First-principles data

GaN(0001), with three Cl for every four top Ga atoms, reaction Ga* + Cl* + Hhfac(g) → Ga(hfac)* + HCl(g) at a top Ga atom (originally bonded to 3 N and 2 Cl), A = 1.05 nm² per surface cell by rev-vdW-DF2//r²SCAN+rVV10 (remark: not checked against measurements; the polar slab has an unscreened field) -> reaction energy of the ligand's uptake 0.64 eV
(10-14) surface of NiCl2, reaction Ni* + Cl* + H2O(g) → Ni(OH)* + HCl(g) at a top Ni atom (originally bonded to 5 Cl), A = 1.44 nm² per surface cell by r²SCAN+rVV10 (remark: not checked against measurements) -> reaction energy of the ligand's uptake 0.31 eV
m-ZrO2(-111) fluorinated to 18.0 F per nm², reaction ZrI2* + F* + HI(g) → ZrI3* + HF(g) at a top Zr atom (originally bonded to already come out onto the surface, 6.4 Å from its site, and has 6 F), 1.33 nm² cell of a rebuilt version of the surface by ωB97M-V//r²SCAN+rVV10 (remark: not checked against measurements; a state may be metastable; the surface has many rebuilt forms, and lower ones may exist; the surface is metastable, as it has a lower form) -> reaction energy of the ligand's uptake 0.40 eV
amorphous AlF3 model, reaction Al(NMe2)2* + F* + Ga(NMe2)3(g) → Al(NMe2)3* + GaF(NMe2)2(g) at a top Al atom (originally bonded to 5 F), A = 1.39 nm² per surface cell by r²SCAN+rVV10 (remark: not checked against measurements; one site of one small amorphous model) -> reaction energy of the ligand's uptake 0.85 eV